Computed values

formula, case, theory, remark, absolute value of the defect energy difference between the two domains [eV]
V_O at the 180° domain wall parallel to (010) in the polar orthorhombic Pca2₁ phase of HfO2, "with the tetragonal pattern kept and the polar layers in register, at -2% biaxial strain across the polar axis, charge +2, defect at (0.25, 0.75, 0.25) of the non-polar parent's cell, 3-fold O site, one defect per 52 Å² of wall", HSE06 on r2SCAN+rVV10 geometries, "not checked against measurements; the two domains differ here, though by symmetry they shouldn't; the periodic cell distorts the wall's potential step; uncorrected for its images' field, which can attract the wall", 0.041